{"formula": "La2Sb", "sg": "P4/nmm", "case": "neutral Sb vacancy, 24-atom cell", "xc": "r²SCAN", "average DOS within approximately ±0.4 eV of the Fermi level [states/eV per atom]": 1.189}
{"formula": "GaSnTe", "sg": "R-3m", "case": "sheet, 1 layer", "xc": "r2SCAN+rVV10", "remark": "doubtful: it includes the strain energy of another functional's geometry", "heat of formation [eV per atom]": -0.16}
{"formula": "monoclinic CoPtNi₃Al₃", "sg": "Pm, monoclinic", "case": "neutral missing aluminum atom (VAl) (site 2 of 3), 24-atom cell, μ_i = μ_i(pure element)", "xc": "PET-OMat-S (machine-learned potential)", "E_form [eV]": 2.85}
{"formula": "orthorhombic Sc₂TiRu₃Si₃(010) slab", "sg": "Amm2, orthorhombic", "case": "17.4-Å-thick slab", "xc": "r²SCAN", "mean nearest-neighbour (NN) spacing [Å]": 2.506, "vertical distance between the film's topmost and bottommost nuclei [Å]": 16.32, "shortest nearest-neighbor distance [Å]": 2.341}
{"formula": "orthorhombic LiSb₃O₄Cl₂", "sg": "Amm2, orthorhombic", "xc": "HSE", "length of lattice vector a [Å]": 5.282, "lattice parameter b [Å]": 5.291, "lattice parameter c [Å]": 11.82, "calculated density [g/cm3]": 5.096, "mean nearest-neighbour (NN) spacing [Å]": 2.313, "shortest nearest-neighbor distance [Å]": 2.063}
{"formula": "fergusonite lutetium orthoniobate(110) slab", "case": "4.7-Å-thick slab", "xc": "r2SCAN+D3(BJ)", "E_vac − E_VBM [eV]": 6.73}
{"formula": "monoclinic indium pyrosilicate (In₂Si₂O₇)", "sg": "C2/m, monoclinic", "case": "arsenic dopant on an oxygen site (AsO) (site 3 of 3), 1-in-28 replacement", "xc": "r²SCAN", "computed largest spacing between adjacent energy levels near the Fermi level [eV]": 1.251, "computed occupied-unoccupied gap [eV]": 1.251}
{"formula": "monoclinic V₂GeO₆(100) slab", "sg": "C2/m, monoclinic", "case": "6.9-Å-thick slab", "xc": "r²SCAN", "total magnetic moment per atom [Bohr magnetons per atom]": 0.22}